Simulation summary

crystal, symmetry, system, functional, remark, result
ZrTa3Si2, Fmm2, -, DFT-HSE06, -, density of states within about 0.2 eV of the Fermi level 0.430 states/eV per atom
VMn2Ge, P4/mmm, +2.4% biaxial strain in the (100) plane, OFR2, doubtful, "density of states within about 0.2 eV of the Fermi level 0.561 states/eV per atom; mean Fermi velocity 2.505 10⁵ m/s; spin polarisation near the Fermi level -87.03 %; largest spin moment on one atom 1.004 μB; energy relative to the unstrained cell 15.68 meV/atom; mean in-plane stress, positive in tension 8.884 GPa"
Na4Ga3Ge, Pmm2, -, DFT-PBEsol, -, density of states within about 0.2 eV of the Fermi level 0.527 states/eV per atom
MnRh2In, P4/mmm, +1% biaxial strain in the (001) plane, rMS-RPBEl, -, density of states within about 0.2 eV of the Fermi level 0.587 states/eV per atom; mean Fermi velocity 3.120 10⁵ m/s; spin polarisation near the Fermi level 58.68 %; largest spin moment on one atom 3.932 μB
ZrPt6Ag, P4/mmm, "+2.4% biaxial strain in the (001) plane, other dimensions held", SCAN, -, density of states within about 0.2 eV of the Fermi level 0.895 states/eV per atom
CoTi2Te4, C2/m, -, PBEsol+SOC, -, density of states within about 0.2 eV of the Fermi level 0.715 states/eV per atom
ThCuPO, P4/nmm, +2% biaxial strain in the (110) plane, r2SCAN+SOC, -, density of states within about 0.2 eV of the Fermi level 0.034 states/eV per atom
TaW2B4, Immm, +1.12% shear strain between [100] and [010], DFT (LDA), -, density of states within about 0.2 eV of the Fermi level 0.298 states/eV per atom; energy relative to the unstrained cell 1.042 meV/atom; shear stress 3.118 GPa